Cu3Ni (space group Pmmm) / MACE-MPA-0 (machine-learned potential) / formation energy 0.01 eV/atom